First-principles data

B2Al3P5 [R3m, No. 160] by DFT (r2SCAN) -> electron effective mass m* 0.38 m_e
GdSH [P-6m2, No. 187] by PBEsol+SOC -> net spin moment 2.32 μB per atom